DFT results

Formula	Space group	System	Theory	Remark	Result
amorphous InGaZnO_x (In/Ga/Zn molar ratio 1/3/2)	-	Ga atom (bonded to 5 O; 3.14 Å from the defect) at interstitial H (charge -1; as H on metal; nearest metals In at 1.8 Å, In at 2.3 Å, Ga at 2.4 Å, Ga at 2.7 Å and Ga at 3.1 Å)	LAK on r2SCAN geometries	such values missed their lab check; a learned potential made the glass; usually not the lowest form at this charge; includes a lasting rearrangement of the glass	⁷¹Ga quadrupole coupling C_Q (eQV_zz/h) -22.3 MHz
wz-GaN:Ca,Sn with 12.5% Ca and 12.5% Sn as percentages of all cation sites	-	zero external stress, single Ga<sub>36</sub>Ca<sub>6</sub>Sn<sub>6</sub>N<sub>48</sub> SQS cell, concerted ferroelectric switching via layered hexagonal geometry	r2SCAN+rVV10	this method missed its lab check; real films switch at far lower fields	intrinsic coercive field for forward switching, from the steepest slope of the energy path 31.7 MV/cm; intrinsic coercive field from max. dE/dP along the path, backward switching 31.1 MV/cm
trigonal divanadium nitride	P-31m, #162	interstitial Ga atom (Ga<sub>i</sub>)	RPBE on r2SCAN geometries	not checked against measurements	dissolution energy of Ga, referenced to bulk Ga 4.93 eV
α-cristobalite SiO<sub>2</sub>(101) slab with 4.9 single Si–OH groups per square nanometer of surface	-	reaction O-AlMeCl* + H → O-AlCl(CH2)* + H2 (hydrogen abstraction by a radical; following O-H* + AlMe2Cl → O-AlMeCl* + CH4; the grafted Al is bonded to one O and one OH of the surface), slab area 1.63 nm² per cell	RPBE//r2SCAN+rVV10	not checked against measurements; no other adsorption site was searched	reactant adsorption energy (negative if bound) 0.04 eV
an O vacancy near the interface of amorphous SiO2 on monolayer MoS2	-	4.5 Å into the amorphous SiO2 from interface 1, total charge 0, reaction: Si-Si + a free H atom → Si• + H-Si, or a bridge of H	LC-ωPBE	one path at one site in one model; may include a change elsewhere in the stack; not checked against measurements	reverse barrier 0.80 eV
the reaction AlH(CH3)2* → AlH(CH3)* + CH3* on Al-terminated RuAl(100) precovered with 1.9 PF3 per nm²	-	1.07 nm² cell	RPBE//rev-vdW-DF2	it may split as it lands	forward activation barrier from the adsorbed reactant 0.80 eV
amorphous oxide of Ga and Zn in the atomic ratio 2:1	-	Ga atom (bonded to 4 O at 1.81 to 1.87 Å) (the highest in coupling of 3 such), no defects, quench #3	HSE06 on r2SCAN geometries	such values missed their lab check; a learned potential made the glass	⁷¹Ga quadrupole coupling C_Q (eQV_zz/h) 21.7 MHz
regular Si atom (as a self-trapping site) near the interface of HfO2/SiO2 on Si(001) (model 2)	-	amorphous SiO<sub>2</sub> at its second interface with HfO<sub>2</sub> (interface 3), 1.6 Å into the SiO<sub>2</sub>, O coordination 4	HSE06 hybrid DFT	one site in one model; shallow levels aren't counted	stable charge state throughout the Si band gap 0.00 e
wurtzite gallium mononitride	-	B substitutional on Ga paired with a Be substitutional on Ga (BGa–BeGa), charge 0, Cs symmetry, atom: the defect's B, with 4 N as neighbours	r2SCAN meta-GGA	-	largest wavenumber from the one-atom partial Hessian (rest of the lattice frozen) 687 cm-1; single-atom vibrational frequency along the axis of intermediate stiffness with all other atoms frozen 632 cm-1; Einstein wavenumber along the softest principal axis (all other atoms fixed) 571 cm-1
acac/Ir(100)	-	1.86 nm² cell, acac: acetylacetonate	optB88-vdW//rev-vdW-DF2	not checked against measurements; at best metastable in rev-vdW-DF2; lies above a mixture of thinner and denser layers in rev-vdW-DF2	adlayer energy of formation normalized per adsorbate, 3.8 adsorbates per nm², reference gases CH<sub>4</sub>, H<sub>2</sub>O and H<sub>2</sub> 4.36 eV
fluorinated monoclinic ZrO2(-111), with 18.0 F per nm²	-	reaction ZrI2* + 2 F* → Zr vacancy + ZrF2I2(g) at a top Zr atom (originally bonded to 6 F; already out on the surface, 6.4 Å from its lattice site), in a rebuilt form of the surface, 1.33 nm² cell	r2SCAN+rVV10	not checked against measurements; a state may be metastable; the surface has many rebuilt forms, and lower ones may exist; the surface is metastable, as it has a lower form	etch product desorption energy 2.44 eV
amorphous InGaZnO_x (In/Ga/Zn molar ratio 10/1/1)	-	O atom (bonded to 4 In; 3.51 Å from the defect) at an O vacancy with one H 2.3 Å away (charge -1; as H on metal; the missing O was bonded to 3 In; the metals nearest to the vacant site are In at 1.5 Å, In at 1.9 Å, In at 2.3 Å, In at 3.1 Å and In at 3.5 Å)	r2SCAN meta-GGA	not checked against measurements; a learned potential made the glass; it may ionize in a larger cell; metals trap two of the electrons, and in HSE06 such forms are almost never as stable as charge +1; without the cell's charged background, about 0.2 eV higher per unit of positive charge; with the core hole its sign may differ	initial-state contribution to the O 1s binding energy shift from the average over O atoms in the defect-free film 0.06 eV; change in the atom's initial-state O 1s binding energy on introducing the defect 0.07 eV
hexagonal vanadium(III) nitride	P-6m2, #187	interstitial Ga atom (Ga<sub>i</sub>)	optB86b-vdW on r2SCAN geometries	not checked against measurements	dissolution energy of Ga, referenced to bulk Ga 10.63 eV
β-gallium sesquioxide	C2/m, #12	In substitutional on Ga paired with interstitial O (In<sub>Ga</sub>–O<sub>i</sub>), global-minimum configuration found for each charge state	HSE06 hybrid DFT	the pair may not be bound; not checked against measurements	lowest eigenvalue of the elastic dipole tensor in charge state 0 (positive for lattice expansion) 14.0 eV; median of the three elastic dipole tensor eigenvalues for the defect with charge 0 (positive when the crystal tends to expand) 19.5 eV; elastic dipole tensor, max. principal value (q = 0, > 0 for expansion) 21.2 eV
clean α-Al<sub>2</sub>O<sub>3</sub>(1-102)	-	C atom (bonded to H and 2 C; one of 3 alike) of intact adsorbed pyridine, 0.82 nm⁻² coverage	HSE06 ΔSCF on r2SCAN+rVV10 geometries	not checked against measurements	shift in C 1s binding energy relative to C with H and 2 C neighbours in gas-phase pyridine, averaged over 3 such atoms 0.36 eV
baddeleyite (zirconium(IV) oxide)	-	Cl substitutional on O paired with a Sr substitutional on Zr (ClO–SrZr), global-minimum configuration found for each charge state	HSE06 hybrid DFT	the supercell may bias an open shell's anisotropy; unreliable, as a carrier is only weakly bound; not checked against measurements	change in charged-state formation energy at E<sub>F</sub> = VBM, q = -2, hydrostatic ΔV/V = -1.5% 341 meV; change in charged-state formation energy at E<sub>F</sub> = VBM, q = -2, hydrostatic ΔV/V = +1.5% -347 meV; ΔE<sub>form</sub> (-2% biaxial strain, (001) plane, q = -2, E<sub>F</sub> at VBM) 1237 meV; ΔE<sub>form</sub> (+2% biaxial strain, (001) plane, q = -2, E<sub>F</sub> at VBM) -1027 meV; strain-induced shift in formation energy for charge state q = -2 with E<sub>F</sub> at the valence band maximum, uniaxial stress along [100], ε = -1% 152 meV; strain-induced shift in formation energy for charge state q = -2 with E<sub>F</sub> at the valence band maximum, uniaxial stress along [100], ε = +1% -163 meV